formula  case  method  remark  result
In-Zn-O in the amorphous phase (In:Zn at. ratio 1:2)  O atom (neighbours Zn at 1.84 Å (which has 3 O), Zn at 1.89 Å (4 O), In at 2.02 Å (5 O); 3.56 Å from the defect) at an O vacancy (charge 0; the missing O was bonded to 1 In and 3 Zn; nearest metals Zn at 1.7 Å, In at 2.4 Å, Zn at 2.4 Å, Zn at 2.7 Å and Zn at 3.0 Å), convolved with a 1 eV broadening function, energies calibrated on the observed peak of ZnO  r2SCAN with half a core hole  such values missed their lab check; a learned potential made the glass  onset of the O K-edge absorption (where the cross-section reaches 0.25 Mb) 531.34 eV; centroid of the O K-edge absorption (over 528 to 548 eV) 538.80 eV; peak energy of the O K-edge absorption (1st of 2 peaks) 532.7 eV; peak energy of the O K-edge absorption (2nd of 2 peaks) 537.3 eV
amorphous In-Ga-Zn-O (In:Ga:Zn = 2:1:1)  O atom (neighbours In at 2.10 Å (which has 5 O), In at 2.12 Å (5 O), In at 2.25 Å (6 O), In at 2.41 Å (6 O)), melt-quench model no. 5, without defects, 1 eV smearing, energy calibration from the experimental ZnO peak position  LAK with a full core hole on r2SCAN geometries  such values missed their lab check; a learned potential made the glass  onset of the O K-edge absorption (where the cross-section reaches 0.25 Mb) 531.74 eV; centroid of the O K-edge absorption (over 528 to 548 eV) 537.91 eV; peak energy of the O K-edge absorption (1st of 2 peaks) 533.7 eV; peak energy of the O K-edge absorption (2nd of 2 peaks) 538.6 eV
In-Zn-O in the amorphous phase (In:Zn at. ratio 1:1)  O atom (neighbours Zn at 1.95 Å (which has 4 O), Zn at 2.00 Å (4 O), Zn at 2.02 Å (4 O), In at 2.13 Å (5 O)), melt-quench model no. 7, without defects, 1 eV smearing, energy calibration from the experimental ZnO peak position  LAK with a full core hole on r2SCAN geometries  such values missed their lab check; a learned potential made the glass  onset of the O K-edge absorption (where the cross-section reaches 0.25 Mb) 531.94 eV; centroid of the O K-edge absorption (over 528 to 548 eV) 538.61 eV; peak energy of the O K-edge absorption (1st of 3 peaks) 534.0 eV; peak energy of the O K-edge absorption (2nd of 3 peaks) 537.9 eV; peak energy of the O K-edge absorption (3rd of 3 peaks) 544.2 eV
In-Ga-O in the amorphous phase (In:Ga at. ratio 1:5)  O atom (neighbours Ga at 1.87 Å (which has 4 O), Ga at 1.89 Å (5 O), Ga at 1.99 Å (5 O)), melt-quench model no. 5, without defects, 1 eV smearing, energy calibration from the experimental ZnO peak position  LAK with a full core hole on r2SCAN geometries  such values missed their lab check; a learned potential made the glass  onset of the O K-edge absorption (where the cross-section reaches 0.25 Mb) 532.56 eV; centroid of the O K-edge absorption (over 528 to 548 eV) 539.11 eV; peak energy of the O K-edge absorption (1st of 3 peaks) 534.3 eV; peak energy of the O K-edge absorption (2nd of 3 peaks) 539.4 eV; peak energy of the O K-edge absorption (3rd of 3 peaks) 545.4 eV
In-Ga-O in the amorphous phase (In:Ga at. ratio 2:1)  O atom (neighbours In at 2.06 Å (which has 4 O), In at 2.06 Å (5 O), In at 2.12 Å (6 O)), melt-quench model no. 7, without defects, 1 eV smearing, energy calibration from the experimental ZnO peak position  LAK with a full core hole on r2SCAN geometries  such values missed their lab check; a learned potential made the glass  onset of the O K-edge absorption (where the cross-section reaches 0.25 Mb) 531.20 eV; centroid of the O K-edge absorption (over 528 to 548 eV) 538.37 eV; peak energy of the O K-edge absorption (1st of 4 peaks) 532.4 eV; peak energy of the O K-edge absorption (2nd of 4 peaks) 535.0 eV; peak energy of the O K-edge absorption (3rd of 4 peaks) 537.9 eV; peak energy of the O K-edge absorption (4th of 4 peaks) 545.8 eV
amorphous In-Zn oxide (In:Zn = 1:5)  O atom (neighbours Zn at 1.94 Å (which has 4 O), Zn at 2.02 Å (4 O), Zn at 2.10 Å (4 O), In at 2.11 Å (5 O)), defect-free, quenched sample 3, 1 eV broadening, energy scale calibrated to ZnO's measured peak  LAK with a full core hole on r2SCAN geometries  such values missed their lab check; a learned potential made the glass  onset of the O K-edge absorption (where the cross-section reaches 0.25 Mb) 531.42 eV; centroid of the O K-edge absorption (over 528 to 548 eV) 538.27 eV; peak energy of the O K-edge absorption (1st of 4 peaks) 532.7 eV; peak energy of the O K-edge absorption (2nd of 4 peaks) 534.9 eV; peak energy of the O K-edge absorption (3rd of 4 peaks) 537.2 eV; peak energy of the O K-edge absorption (4th of 4 peaks) 538.8 eV
Ga-Zn-O in the amorphous phase (Ga:Zn at. ratio 2:1)  O atom (neighbours Ga at 1.79 Å (which has 4 O), Zn at 1.90 Å (4 O), Ga at 1.96 Å (5 O)), melt-quench model no. 1, without defects, 1 eV smearing, energy calibration from the experimental ZnO peak position  r2SCAN with half a core hole  such values missed their lab check; a learned potential made the glass  onset of the O K-edge absorption (where the cross-section reaches 0.25 Mb) 532.56 eV; centroid of the O K-edge absorption (over 528 to 548 eV) 539.66 eV; peak energy of the O K-edge absorption (1st of 4 peaks) 534.5 eV; peak energy of the O K-edge absorption (2nd of 4 peaks) 537.4 eV; peak energy of the O K-edge absorption (3rd of 4 peaks) 539.8 eV; peak energy of the O K-edge absorption (4th of 4 peaks) 545.1 eV
a-InGaZnO4 at a low density of 4.75 g/cm³  O atom (neighbours Ga at 1.89 Å (which has 4 O), Ga at 1.91 Å (4 O), Zn at 1.95 Å (4 O); 2.12 Å from the defect) at an O vacancy (charge +2; the missing O was bonded to 2 In and 1 Ga; nearest metals Ga at 2.0 Å, In at 2.4 Å, Zn at 2.8 Å, Ga at 2.8 Å and In at 2.8 Å), convolved with a 1 eV broadening function, energies calibrated on the observed peak of ZnO  LAK with a full core hole on r2SCAN geometries  such values missed their lab check; a learned potential made the glass; includes a lasting rearrangement of the glass  onset of the O K-edge absorption (where the cross-section reaches 0.25 Mb) 531.89 eV; centroid of the O K-edge absorption (over 528 to 548 eV) 538.38 eV; peak energy of the O K-edge absorption (1st of 3 peaks) 533.4 eV; peak energy of the O K-edge absorption (2nd of 3 peaks) 536.6 eV; peak energy of the O K-edge absorption (3rd of 3 peaks) 541.4 eV
amorphous In-Ga-Zn-O (In:Ga:Zn = 2:3:1)  O atom (neighbours Ga at 1.84 Å (which has 5 O), Ga at 1.86 Å (5 O), Zn at 1.94 Å (5 O)), melt-quench model no. 1, without defects, 1 eV smearing, energy calibration from the experimental ZnO peak position  r2SCAN with a full core hole  such values missed their lab check; a learned potential made the glass  onset of the O K-edge absorption (where the cross-section reaches 0.25 Mb) 532.50 eV; centroid of the O K-edge absorption (over 528 to 548 eV) 539.03 eV; peak energy of the O K-edge absorption (1st of 3 peaks) 535.1 eV; peak energy of the O K-edge absorption (2nd of 3 peaks) 540.9 eV; peak energy of the O K-edge absorption (3rd of 3 peaks) 543.8 eV
Ga-Zn-O in the amorphous phase (Ga:Zn at. ratio 1:1)  O atom (neighbours Ga at 1.85 Å (which has 4 O), Ga at 1.88 Å (4 O), Ga at 1.91 Å (4 O)), melt-quench model no. 7, without defects, 1 eV smearing, energy calibration from the experimental ZnO peak position  r2SCAN with half a core hole  such values missed their lab check; a learned potential made the glass  onset of the O K-edge absorption (where the cross-section reaches 0.25 Mb) 533.41 eV; centroid of the O K-edge absorption (over 528 to 548 eV) 539.19 eV; peak energy of the O K-edge absorption (the only peak) 537.9 eV
In-Ga-O in the amorphous phase (In:Ga at. ratio 1:2)  O atom (neighbours Ga at 1.84 Å (which has 4 O), In at 2.07 Å (5 O), In at 2.16 Å (6 O)), melt-quench model no. 7, without defects, 1 eV smearing, energy calibration from the experimental ZnO peak position  LAK with a full core hole on r2SCAN geometries  such values missed their lab check; a learned potential made the glass  onset of the O K-edge absorption (where the cross-section reaches 0.25 Mb) 531.92 eV; centroid of the O K-edge absorption (over 528 to 548 eV) 538.40 eV; peak energy of the O K-edge absorption (1st of 3 peaks) 533.6 eV; peak energy of the O K-edge absorption (2nd of 3 peaks) 537.3 eV; peak energy of the O K-edge absorption (3rd of 3 peaks) 539.4 eV
Ga-Zn-O in the amorphous phase (Ga:Zn at. ratio 1:5)  O atom (neighbours Zn at 1.84 Å (which has 4 O), Zn at 1.92 Å (4 O), Zn at 1.92 Å (4 O)), melt-quench model no. 4, without defects, 1 eV smearing, energy calibration from the experimental ZnO peak position  r2SCAN with a full core hole  such values missed their lab check; a learned potential made the glass  onset of the O K-edge absorption (where the cross-section reaches 0.25 Mb) 531.75 eV; centroid of the O K-edge absorption (over 528 to 548 eV) 538.66 eV; peak energy of the O K-edge absorption (1st of 4 peaks) 533.9 eV; peak energy of the O K-edge absorption (2nd of 4 peaks) 535.5 eV; peak energy of the O K-edge absorption (3rd of 4 peaks) 543.0 eV; peak energy of the O K-edge absorption (4th of 4 peaks) 547.0 eV
amorphous Ga-Zn oxide (Ga:Zn = 5:1)  O atom (neighbours Ga at 1.88 Å (which has 4 O), Ga at 1.88 Å (5 O), Ga at 2.05 Å (6 O)), defect-free, quenched sample 2, rearranged to a lower form, 1 eV broadening, energy scale calibrated to ZnO's measured peak  r2SCAN with a full core hole  such values missed their lab check; a learned potential made the glass  onset of the O K-edge absorption (where the cross-section reaches 0.25 Mb) 532.55 eV; centroid of the O K-edge absorption (over 528 to 548 eV) 538.65 eV; peak energy of the O K-edge absorption (1st of 2 peaks) 535.5 eV; peak energy of the O K-edge absorption (2nd of 2 peaks) 538.1 eV
Ga2O3 in the amorphous phase  O atom (neighbours Ga at 1.82 Å (which has 4 O), Ga at 1.86 Å (4 O), Ga at 2.13 Å (5 O)), quench 6, defect-free, rearranged to lower energy, 1 eV broadening, energies calibrated to expt. ZnO peak  LAK with a full core hole on r2SCAN geometries  such values missed their lab check; a learned potential made the glass  onset of the O K-edge absorption (where the cross-section reaches 0.25 Mb) 531.99 eV; centroid of the O K-edge absorption (over 528 to 548 eV) 538.77 eV; peak energy of the O K-edge absorption (1st of 2 peaks) 535.3 eV; peak energy of the O K-edge absorption (2nd of 2 peaks) 538.5 eV
amorphous In-Ga-Zn oxide (In:Ga:Zn = 2:1:2)  O atom (neighbours Ga at 1.85 Å (which has 5 O), Zn at 1.97 Å (4 O), In at 2.20 Å (6 O), In at 2.58 Å (6 O)), defect-free, quenched sample 6, 1 eV broadening, energy scale calibrated to ZnO's measured peak  r2SCAN with a full core hole  such values missed their lab check; a learned potential made the glass  onset of the O K-edge absorption (where the cross-section reaches 0.25 Mb) 532.07 eV; centroid of the O K-edge absorption (over 528 to 548 eV) 538.62 eV; peak energy of the O K-edge absorption (1st of 3 peaks) 534.1 eV; peak energy of the O K-edge absorption (2nd of 3 peaks) 537.6 eV; peak energy of the O K-edge absorption (3rd of 3 peaks) 542.5 eV
In-Zn-O in the amorphous phase (In:Zn at. ratio 2:1)  O atom (neighbours Zn at 2.03 Å (which has 4 O), In at 2.17 Å (5 O), In at 2.18 Å (5 O), In at 2.31 Å (5 O)), melt-quench model no. 4, without defects, 1 eV smearing, energy calibration from the experimental ZnO peak position  r2SCAN with a full core hole  such values missed their lab check; a learned potential made the glass  onset of the O K-edge absorption (where the cross-section reaches 0.25 Mb) 531.76 eV; centroid of the O K-edge absorption (over 528 to 548 eV) 537.98 eV; peak energy of the O K-edge absorption (1st of 2 peaks) 533.9 eV; peak energy of the O K-edge absorption (2nd of 2 peaks) 536.6 eV
amorphous In-Ga-Zn oxide (In:Ga:Zn = 2:1:3)  O atom (neighbours In at 2.07 Å (which has 5 O), In at 2.16 Å (5 O), In at 2.21 Å (6 O), Zn at 2.37 Å (6 O)), defect-free, quenched sample 2, 1 eV broadening, energy scale calibrated to ZnO's measured peak  LAK with a full core hole on r2SCAN geometries  such values missed their lab check; a learned potential made the glass  onset of the O K-edge absorption (where the cross-section reaches 0.25 Mb) 531.13 eV; centroid of the O K-edge absorption (over 528 to 548 eV) 538.04 eV; peak energy of the O K-edge absorption (1st of 4 peaks) 533.9 eV; peak energy of the O K-edge absorption (2nd of 4 peaks) 536.9 eV; peak energy of the O K-edge absorption (3rd of 4 peaks) 539.5 eV; peak energy of the O K-edge absorption (4th of 4 peaks) 544.8 eV
amorphous In-Ga-Zn-O (In:Ga:Zn = 1:3:2)  O atom (neighbours Ga at 1.85 Å (which has 4 O), Ga at 1.88 Å (4 O), Zn at 1.96 Å (4 O); 3.54 Å from the defect) at an O vacancy (charge 0; the missing O was bonded to 1 Ga and 3 Zn; nearest metals Zn at 1.2 Å, Ga at 1.4 Å, Zn at 3.0 Å, Zn at 3.2 Å and Ga at 3.2 Å), convolved with a 1 eV broadening function, energies calibrated on the observed peak of ZnO  LAK with a full core hole on r2SCAN geometries  such values missed their lab check; a learned potential made the glass; includes a lasting rearrangement of the glass  onset of the O K-edge absorption (where the cross-section reaches 0.25 Mb) 532.70 eV; centroid of the O K-edge absorption (over 528 to 548 eV) 538.57 eV; peak energy of the O K-edge absorption (1st of 2 peaks) 534.7 eV; peak energy of the O K-edge absorption (2nd of 2 peaks) 542.8 eV
amorphous In-Ga-Zn oxide (In:Ga:Zn = 10:1:1)  O atom (neighbours In at 2.00 Å (which has 5 O), In at 2.09 Å (5 O), In at 2.12 Å (6 O)), defect-free, quenched sample 7, 1 eV broadening, energy scale calibrated to ZnO's measured peak  r2SCAN with a full core hole  such values missed their lab check; a learned potential made the glass  onset of the O K-edge absorption (where the cross-section reaches 0.25 Mb) 531.29 eV; centroid of the O K-edge absorption (over 528 to 548 eV) 538.56 eV; peak energy of the O K-edge absorption (1st of 4 peaks) 533.0 eV; peak energy of the O K-edge absorption (2nd of 4 peaks) 536.6 eV; peak energy of the O K-edge absorption (3rd of 4 peaks) 542.2 eV; peak energy of the O K-edge absorption (4th of 4 peaks) 544.3 eV
amorphous In-Ga-Zn-O (In:Ga:Zn = 3:2:1)  O atom (of a hydroxyl; neighbours Ga at 2.04 Å (which has 5 O), In at 2.22 Å (6 O), In at 2.41 Å (6 O); H at 0.972 Å; 0.97 Å from the defect) at interstitial H (charge +1; as a hydroxyl; nearest metals Ga at 2.5 Å, In at 2.6 Å, In at 2.8 Å, In at 3.1 Å and In at 3.3 Å), convolved with a 1 eV broadening function, energies calibrated on the observed peak of ZnO  r2SCAN with half a core hole  such values missed their lab check; a learned potential made the glass  onset of the O K-edge absorption (where the cross-section reaches 0.25 Mb) 533.77 eV; centroid of the O K-edge absorption (over 528 to 548 eV) 539.93 eV; peak energy of the O K-edge absorption (1st of 3 peaks) 536.2 eV; peak energy of the O K-edge absorption (2nd of 3 peaks) 539.4 eV; peak energy of the O K-edge absorption (3rd of 3 peaks) 541.5 eV
In-Ga-O in the amorphous phase (In:Ga at. ratio 1:1)  O atom (neighbours Ga at 1.84 Å (which has 4 O), Ga at 1.85 Å (4 O), In at 2.20 Å (6 O)), melt-quench model no. 6, without defects, 1 eV smearing, energy calibration from the experimental ZnO peak position  r2SCAN with half a core hole  such values missed their lab check; a learned potential made the glass  onset of the O K-edge absorption (where the cross-section reaches 0.25 Mb) 532.72 eV; centroid of the O K-edge absorption (over 528 to 548 eV) 539.21 eV; peak energy of the O K-edge absorption (1st of 2 peaks) 534.5 eV; peak energy of the O K-edge absorption (2nd of 2 peaks) 538.9 eV
amorphous In-Ga-Zn oxide (In:Ga:Zn = 1:1:2)  O atom (neighbours Zn at 1.98 Å (which has 4 O), Zn at 2.00 Å (4 O), In at 2.15 Å (5 O), In at 2.25 Å (6 O); 2.56 Å from the defect) at an O vacancy (charge 0; the missing O was bonded to 1 In and 2 Zn; nearest metals Zn at 1.6 Å, Zn at 1.6 Å, In at 2.1 Å, Zn at 2.8 Å and In at 3.0 Å), 1 eV broadening, energy scale calibrated to ZnO's measured peak  r2SCAN with half a core hole  such values missed their lab check; a learned potential made the glass  onset of the O K-edge absorption (where the cross-section reaches 0.25 Mb) 531.00 eV; centroid of the O K-edge absorption (over 528 to 548 eV) 538.54 eV; peak energy of the O K-edge absorption (1st of 2 peaks) 533.7 eV; peak energy of the O K-edge absorption (2nd of 2 peaks) 538.5 eV
Ga-Zn-O in the amorphous phase (Ga:Zn at. ratio 1:2)  O atom (neighbours Ga at 1.87 Å (which has 4 O), Zn at 1.97 Å (4 O), Zn at 2.03 Å (4 O), Zn at 2.43 Å (5 O); 2.29 Å from the defect) at an O vacancy (charge +2; the missing O was bonded to 1 Ga and 2 Zn; nearest metals Zn at 2.0 Å, Ga at 2.0 Å, Zn at 2.2 Å, Ga at 3.2 Å and Zn at 3.2 Å), convolved with a 1 eV broadening function, energies calibrated on the observed peak of ZnO  r2SCAN with half a core hole  such values missed their lab check; a learned potential made the glass; includes a lasting rearrangement of the glass  onset of the O K-edge absorption (where the cross-section reaches 0.25 Mb) 532.01 eV; centroid of the O K-edge absorption (over 528 to 548 eV) 538.47 eV; peak energy of the O K-edge absorption (1st of 2 peaks) 535.5 eV; peak energy of the O K-edge absorption (2nd of 2 peaks) 539.2 eV
amorphous In-Ga-Zn oxide (In:Ga:Zn = 1:4:1)  O atom (of a hydroxyl; neighbours Ga at 1.87 Å (which has 4 O), In at 2.24 Å (6 O), Zn at 2.49 Å (4 O); H at 0.973 Å; 0.97 Å from the defect) at interstitial H (charge +1; as a hydroxyl; nearest metals Ga at 2.3 Å, Ga at 2.6 Å, In at 2.7 Å, Zn at 3.0 Å and Ga at 3.2 Å), 1 eV broadening, energy scale calibrated to ZnO's measured peak  r2SCAN with a full core hole  such values missed their lab check; a learned potential made the glass  onset of the O K-edge absorption (where the cross-section reaches 0.25 Mb) 534.18 eV; centroid of the O K-edge absorption (over 528 to 548 eV) 539.45 eV; peak energy of the O K-edge absorption (1st of 2 peaks) 535.9 eV; peak energy of the O K-edge absorption (2nd of 2 peaks) 538.2 eV